Al₄Ga₃Ba (space group P4/mmm) was studied in HSE12 (remark: doubtful), where its mean density of states in a window of roughly ±0.4 eV centred on EF equals 0.200 states/eV per atom.
Within vdW-DF3-opt2, AuAsTe₄ (space group C2/m) is found to have a mean density of states in a window of roughly ±0.4 eV centred on EF of 0.536 states/eV per atom.
Ti7V3Si6 (space group P-62m) was studied in PBEsol, where its mean density of states in a window of roughly ±0.4 eV centred on EF equals 0.862 states/eV per atom, its spin polarization near the Fermi level equals 4.43 % and its largest local spin magnetic moment μ_spin equals 0.377 μB.
The Cu_{Au} (q = 0) defect (11-fold site) in Cu₂AgAu₄ (space group Pbam) (28-site supercell) was studied in PBEsol, where its mean density of states in a window of roughly ±0.4 eV centred on EF equals 0.318 states/eV per atom.